First-principles data

lithium cerium germanide Li2Ce2Ge3 (No. 63); DFT (r2SCAN); electron occupation of the 5d subshell per cerium atom 2.2; occupied Ce 5d band center relative to the Fermi level -2.18 eV; electron occupation of the 4f subshell per cerium atom 1.2; occupied Ce 4f band center relative to the Fermi level -0.32 eV; electron occupation of the 4s subshell per germanium atom 1.4; occupied Ge 4s band center relative to the Fermi level -8.27 eV